DFT results

We ran r2SCAN on an In–H defect pair (In_Ge–H_i) in Ge (at the measured lattice, charge 0, atom: Ge with 3 Ge at 2.42 to 2.44 Å and 1 In at 2.52 Å, 2.5 Å from the defect) and found that its net Bader charge on Ge in the ground state is -0.14 e and its change in Ge Bader charge relative to the perfect crystal is -0.14 e.
We ran PBE0-D3(BJ)/SMD//B3LYP-D4 on Ge–N bond cleavage in GeF3-NHGe(OH)3 (a cluster model of an oxidized germanium nitride surface) by HCl in aqueous solution (3 extra explicit H2O, [preassociated etchant] = 1 M, associative mechanism) (remark: this method missed its lab check) and found that its ΔG of the reactant complex vs. separated reactants (25 °C) is 13.0 kJ/mol, its Gibbs free energy of the first intermediate (adduct) relative to the separated reactants at 25 °C is -20.7 kJ/mol, its ΔG(separated reactants → TS2) at 25 °C (H transfer) is -14.6 kJ/mol, its second-intermediate free energy referenced to the free reactants (adduct, 25 °C) is -23.9 kJ/mol, its Gibbs energy ΔG of transition state 3 (germanium–oxygen bond formation) at 25 °C with respect to the reactants at infinite separation is -12.3 kJ/mol and its relative free energy ΔG of the adduct INT3 at 25 °C with the separated reactants as reference is -60.2 kJ/mol.
When the third transition state for cleavage of the Si–O bond in the SiO2 cluster model SiF3-OSi(OH)3 by HF2⁻ in aqueous solution (4 further explicit waters, etchant at 1 mol/L, associative path; at this point: H transfer) is calculated with B3LYP-D4/C-PCM, the d(Si–O) for the bond to the leaving group is 1.859 Å and the imaginary frequency (absolute value) is 627 1/cm.
When the band of the antisymmetric Ru-N stretch of N bonded to C and three Ru (2 modes per cell) at the reacting site after the step NMe2* → NMe* + CH3* (earlier: NMe2 is adsorbed alone) on clean Ru(0001) surface (slab model with a cell area of 1.0 nm²) is calculated with PBEsol (remark: the product may have lower forms), the mean length of the bonds involved in the stretch is 2.005 Å.
We ran PBE0-D3(BJ)//ωB97X-D3(BJ) on the gas-phase reaction Hf(MeCp)2(CH3)2 + SiF(OH)(OSiH3)2 → Hf(OSiF(OSiH3)2)(MeCp)(CH3)2 + MeCpH (second reactant: a molecular model of a silanol beside a fluoride; surface modeled: silica; MeCpH: 1-methylcyclopentadiene) (remark: not checked against measurements; part of the path wasn't followed, so the barrier may be higher) and found that its ΔH‡ (298 K, singlet path, vs. separated reactants) is 40.1 kJ/mol.
We ran HSE06 at r2SCAN's lattice on a Cl–Ga defect pair (Cl_C–Ga_Si) in 4H-SiC (4H structure, net charge +1, Cs-symmetric geometry) and found that its ⟨d(Cl–Si)⟩ over 2 Si neighbors of the defect Cl is 2.230 Å.
When an unsupported 0.23-nm-thick nanosheet with (100) faces, made of HfN (Fm-3m) (1-atom-thick layer) is calculated with r2SCAN (remark: magnetic here, unlike the bulk, perhaps spuriously; functionals differ widely on its moments; another spin state competes), the Fermi-level DOS per atom is 0.287 states/(eV atom).
We ran transition-state theory with Eckart tunneling on PBE0-D3(BJ)//ωB97X-D3(BJ) on the gas-phase abstraction Ta(CH3)3Cl2 + Br → Ta(CH2)(CH3)2Cl2 + HBr (remark: not checked against measurements) and found that its base-10 logarithm of the limiting high-pressure rate constant k_∞ in cm³ molecule⁻¹ s⁻¹ at 100 °C is -15.0, its base-10 logarithm of the limiting high-pressure rate constant k_∞ in cm³ molecule⁻¹ s⁻¹ at 200 °C is -14.2, its base-10 logarithm of the limiting high-pressure rate constant k_∞ in cm³ molecule⁻¹ s⁻¹ at 300 °C is -13.6 and its base-10 logarithm of the limiting high-pressure rate constant k_∞ in cm³ molecule⁻¹ s⁻¹ at 400 °C is -13.1.
We ran dielectric-dependent r2SCAN hybrid on r2SCAN geometries on Bi replacing Si at a full screw dislocation in Si (Fd-3m) (Burgers vector 1/2⟨110⟩, line along ⟨110⟩, core structure: glide set, reconstructed with a double period, one defect per 15.4 Å of line) (remark: the same calculation in r2SCAN missed its lab check) and found that its binding energy to the dislocation in charge state +1 (positive = attractive) is 0.41 eV.
When one Ta atom adsorbed on the Al(111) slab with an applied equibiaxial tensile strain of 3% is calculated with r2SCAN+rVV10 (remark: this method missed its lab check on metal adatoms), the adatom adsorption energy E_ads (gas-phase atom as zero, negative if bound) is -4.581 eV.
We ran HSE06 ΔSCF on r2SCAN+rVV10 geometries on a C atom (in C2H5; bonded to 3 H and C; 2.4 Å above the adsorbate-free surface's top heavy atom) of reacted AlEt3 (split into C2H5Al (on Ga and N) and 2 × C2H5 (on Ga)) on pristine GaN(10-10) (areal coverage of 1.01 per square nanometer) (remark: its lab check passed, but had no case like this; other products may be lower) and found that its E_B(C 1s) (adsorbate-free surface E_vac = 0, calibrated to one experimental line) is 289.45 eV.
We ran PBEsol on the band of the antisymmetric deformation of CH3 bonded to C (mixed with the scissor of CH2 bonded to two C; 2 modes per cell) at the reacting site after the step O-H* + Si(nPr)Cl3 → O-Si(nPr)Cl2* + HCl on OH-terminated α-Al2O3(0001) with 15.3 bridging OH nm⁻² (slab model with a cell area of 1.4 nm²) (remark: such values missed their lab check in r2SCAN+rVV10; the product may have lower forms) and found that its intensity-weighted centroid of the harmonic frequencies is 1422 1/cm.
When interstitial O near the interface of orthorhombic Hf0.5Zr0.5O2(100) on amorphous SiO2 (1.6 Å into the orthorhombic Hf0.5Zr0.5O2 from interface 2, bonded to 2 Hf + 1 O + 1 Zr at charge +2, bonded to 1 Hf + 2 Zr at charge -2) is calculated with HSE06 (remark: one site in one model; this method missed its lab check), the defect charge transition energy (+1/0) above the valence band edge of orthorhombic Hf0.5Zr0.5O2 is 1.03 eV, the (+1/0) CTL below the CBM of orthorhombic Hf0.5Zr0.5O2 is 4.54 eV, the E_t − E_v (+1/0), a-SiO2 is 1.46 eV and the E_C − E_t (+1/0, a-SiO2) is 6.01 eV.
We ran LAK on r2SCAN geometries on the P63mc phase of AlN incorporating 3.0×10²¹ O atoms per cm³ in place of 6.25% of its N atoms (periodic dopants in charge state q = 0, undoped lattice parameters from r2SCAN, w/o SOC) (remark: not checked against measurements; the sampled k-points may miss some valleys) and found that its Fermi energy measured from the bottom of the conduction band in the dopant-free host with as many added electrons and a uniform neutralizing background is 0.975 eV.
We ran rev-vdW-DF2 on atomic F on the Si-terminated hexagonal MoSi2(10-11) surface (4 F adatoms per cell (5.6 nm⁻²), the most weakly bound one in its preferred site while the rest remain adsorbed) and found that its F local vibrational mode (LVM) frequency, lowest of three, host frozen is 142 1/cm, its middle of the three vibrational frequencies of F (host atoms fixed) is 185 1/cm and its F vib. freq. (fixed host, max. of 3 modes) is 641 1/cm.
When nitrogen trapped by the iridium vacancy in IrO2 (P4_2/mnm) (N with 1 O neighbours, host O displaced off lattice sites, vacancy formation included, N from NH3 releasing H2, removed Ir referenced to the pure element) is calculated with RPBE on rescaled r2SCAN geometries (remark: not checked against measurements), the E_sol (no ZPE) is 4.71 eV and the energy of solution corrected for zero-point vibrations using r2SCAN frequencies is 4.36 eV.
When a parallel bilayer of CdI2-type ZnBr2 on ZrSe2 midway between AbC AbC and AbC BcA stacking (anion positions in capital letters, lowest plane first, strained to remove the lattice mismatch) is calculated with HSE06-D3(BJ) on r2SCAN+rVV10 geometries (remark: not checked against measurements), the potential step ΔV (upper minus lower vacuum) is 69.4 mV.
When the reaction of HCl with Ga(OH)2(H2O)–AsH2 (model compound for GaAs) that cleaves the Ga–As linkage in aqueous solution (with 3 extra waters treated explicitly, 1 mol L⁻¹ preassembled etchant, metal first coordinates the incoming group) is calculated with ωB97M-V/SMD//B3LYP-D4 (remark: this method missed its lab check; includes the metal's uptake of water; the metal may hold too few waters), the ΔE_elec of the product complex vs. separated reactants is -86.2 kJ/mol.
We ran collision-limit rate theory on r2SCAN-D4//ωB97X-D3(BJ) on the gas-phase oxidative addition Ni(CO)3 + SiHCl3 → NiH(SiCl3)(CO)3 (remark: the same calculation in ωB97M-V missed its lab check on rates; no saddle was found, and the real rate may be far lower; may be far slower at low pressure; the bond is only partly broken in the product) and found that its log10 of an upper limit on the rate constant (cm³ molecule⁻¹ s⁻¹) at 100 °C in the high-pressure limit is -9.9, its log10 of an upper limit on the rate constant (cm³ molecule⁻¹ s⁻¹) at 200 °C in the high-pressure limit is -10.6, its log10 of an upper limit on the rate constant (cm³ molecule⁻¹ s⁻¹) at 300 °C in the high-pressure limit is -11.3 and its log10 of an upper limit on the rate constant (cm³ molecule⁻¹ s⁻¹) at 400 °C in the high-pressure limit is -11.7.
When a free-standing (-111) film of 6 cation layers cut from monoclinic (P21/c) Hf0.5Zr0.5O2 (Hf and Zr in alternate planes, 2×1 cell, bare, doped with 2 Y for Hf and 1 O vacancy per 88 Å² cell, dopants in the outermost cation layer) is calculated with LDA on r2SCAN+rVV10 geometries (remark: the same calculation in r2SCAN+rVV10 missed its lab check), the energy of segregation from the film centre (negative if exothermic) is -1.175 eV per Y.
When an In atom (bonded to 6 O; 3.77 Å from the defect) at an O vacancy (charge 0; the missing O was bonded to 3 In; nearest metals In at 1.8 Å, In at 1.9 Å, In at 2.4 Å, Zn at 3.0 Å and In at 3.8 Å) in non-crystalline In-Zn oxide of metal composition In:Zn = 5:1 is calculated with LAK on r2SCAN geometries (remark: such values missed their lab check, which had only other elements; a learned potential made the glass; the sign means little, as η is near 1), the ¹¹⁵In quadrupolar coupling constant C_Q is 119 MHz.
When Al on Ta's site in a stack of amorphous Ta2O5 between TiN(001) electrodes with 5.2 more O per nm² (2.8 Å from the electrode's outer plane at interface 1, at a site bonded to 1 N + 6 O, 8.6×10¹³ per cm²) is calculated with HSE06 (remark: one site in one model), the ΔN_Bader of the electrode due to the defect (positive for electrons gained) is -0.71 and the Bader charge of the Al atom is 2.59 e.
When SiMe4 adsorbed on fluorinated rutile SnO2(110), with 4.7 terminal F and 4.7 bridging F per nm² (coverage 0.78 per nm², reacted: split into SiC2H6 (on F) and C2H6 (unbound), 2 Si-C bonds opened and 1 C-C bond formed) is calculated with RPBE-D3//r2SCAN+rVV10 (remark: not checked against measurements; electrons probably enter the slab's conduction band, so it's sensitive to the cell and method; depends on the slab's thickness; other products may be lower), the reactive adsorption energy relative to the gas-phase molecule (negative = exothermic) is -2.83 eV.
We ran HSE06 on a N–Si defect pair (N_O–Si_Hf) in zircon-type HfSiO4 (minimum-energy configuration at every charge state) (remark: not checked against measurements) and found that its formation energy relative to the unstrained crystal at -1.5% hydrostatic volume strain, charge -1, Fermi energy at the valence band edge is -118 meV, its formation energy relative to the unstrained crystal at +1.5% hydrostatic volume strain, charge -1, Fermi energy at the valence band edge is 78 meV, its formation energy at -2% (001) biaxial strain relative to the unstrained crystal, charge state -1, Fermi level at the valence band maximum is -615 meV, its formation energy at +2% (001) biaxial strain relative to the unstrained crystal, charge state -1, Fermi level at the valence band maximum is 348 meV, its ΔE_form (-1% strain, uniaxial stress ∥ [100], q = -1, E_F at VBM, most stable orientation) is -182 meV and its ΔE_form (+1% strain, uniaxial stress ∥ [100], q = -1, E_F at VBM, most stable orientation) is 25 meV.